Computed values

SnSi2C3 (Imm2) by GAM -> mean atomic volume 12.0 Å³ per atom
Hf2TaSe4Te2 (P3m1), +1% uniaxial strain along [1-100] by r²SCAN+D3(BJ) -> theoretical band gap E_g 0.00 eV
InB3N3P (R3m) by PET-OMat-S (machine-learned potential) -> mean atomic volume 9.7 Å³ per atom
MgZn2C3N6 (C2/m) by GGA-PBEsol (remark: doubtful: it relaxed to a cell whose proportions differ from the given one's by over 8%) -> mean atomic volume 10.6 Å³ per atom